{"formula": "Nb(110) in contact with GaN(10−10) (wurtzite type)", "xc": "r2SCAN+rVV10", "interfacial distance [Å]": 2.08}
{"formula": "Rh(001) on Si3N4(10−10) (α-silicon nitride structure)", "xc": "r2SCAN+rVV10", "interfacial distance [Å]": 1.37}
{"formula": "Pd(111) in contact with ZnO(11−20) (wurtzite type)", "xc": "r2SCAN+rVV10", "interfacial distance [Å]": 2.05}
{"formula": "Sr(111) in contact with WSi2(001) (molybdenum disilicide type)", "xc": "r2SCAN+rVV10", "interfacial distance [Å]": 2.17}
{"formula": "Bi(0001) in contact with ZrO2(110) (polar orthorhombic hafnia structure)", "xc": "r2SCAN+rVV10", "interfacial distance [Å]": 2.35}
{"formula": "Zn(0001) in contact with TiO2(110) (rutile structure)", "xc": "r2SCAN+rVV10", "interfacial distance [Å]": 2.29}
{"formula": "NiAl(110) in contact with K-terminated KMgF3(001) (cubic perovskite type)", "xc": "r2SCAN+rVV10", "remark": "the interface didn't stay intact", "interfacial distance [Å]": 2.37}
{"formula": "TiAl(101) in contact with WSi2(110) (molybdenum disilicide type)", "xc": "r2SCAN+rVV10", "interfacial distance [Å]": 2.15}
{"formula": "Ru(0001) in contact with MgSiN2(010) (β-NaFeO2 type)", "xc": "r2SCAN+rVV10", "interfacial distance [Å]": 1.85}
{"formula": "Cu(111) on C(001) (diamond structure)", "xc": "r2SCAN+rVV10", "interfacial distance [Å]": 1.81}
{"formula": "Ga(010) on BaO-ended BaZrO3(001) (cubic perovskite structure)", "xc": "r2SCAN+rVV10", "interfacial distance [Å]": 2.34}
{"formula": "RuAl(110) in contact with Sr-terminated SrZrO3(101) (orthorhombic perovskite type)", "xc": "r2SCAN+rVV10", "interfacial distance [Å]": 2.53}
{"formula": "NiAl(110) on BN(110) (zinc blende structure)", "xc": "r2SCAN+rVV10", "interfacial distance [Å]": 1.88}
{"formula": "Pt(111) in contact with Nb2O5(111) (B-type pentoxide type)", "xc": "r2SCAN+rVV10", "interfacial distance [Å]": 1.96}
{"formula": "Pd(001) in contact with NaCl(110) (rock salt type)", "xc": "r2SCAN+rVV10", "interfacial distance [Å]": 2.31}
{"formula": "W(110) on SiO2(111) (α-cristobalite structure)", "xc": "r2SCAN+rVV10", "interfacial distance [Å]": 1.40}
{"formula": "Sn(100) in contact with YSi(010) (CrB type)", "xc": "r2SCAN+rVV10", "interfacial distance [Å]": 2.53}
{"formula": "Ru(0001) in contact with CaO(001) (rock salt type)", "xc": "r2SCAN+rVV10", "interfacial distance [Å]": 2.57}
{"formula": "CuPd(110) in contact with Al2O3(0001) (corundum structure)", "xc": "r2SCAN+rVV10", "interfacial distance [Å]": 1.97}
{"formula": "Al(111) in contact with LiCl(110) (rock salt type)", "xc": "r2SCAN+rVV10", "interfacial distance [Å]": 2.93}
{"formula": "Co(0001) in contact with W2C(111) (ζ-Fe2N type)", "xc": "r2SCAN+rVV10", "interfacial distance [Å]": 1.15}
{"formula": "Au(111) in contact with CdF2(111) (fluorite type)", "xc": "r2SCAN+rVV10", "interfacial distance [Å]": 2.44}
{"formula": "Mo(110) on Sc2Si2O7(110) (thortveitite structure)", "xc": "r2SCAN+rVV10", "interfacial distance [Å]": 1.88}
{"formula": "Pt(111) in contact with W-terminated WC(0001) (tungsten carbide type)", "xc": "r2SCAN+rVV10", "interfacial distance [Å]": 2.08}